DFT results

Within r2SCAN, an O atom (bonded to 2 In, 1 Ga and 1 Zn; 3.72 Å from the defect) at an O vacancy (charge +2; the missing O was bonded to 1 In and 3 Zn; nearest metals Zn at 2.2 Å, In at 2.2 Å, Zn at 2.4 Å, Zn at 2.5 Å and Zn at 3.3 Å) in am-InGaZnO<sub>4</sub> (remark: not checked against measurements; a learned potential made the glass; without the cell's charged background, about 0.2 eV higher per unit of positive charge; with the core hole its sign may differ) is found to have an initial-state ΔBE(O 1s) vs. the O mean in the defect-free film of 0.56 eV and an initial-state O 1s core-level shift (CLS) from the same atom's binding energy in the pristine structure of 0.16 eV.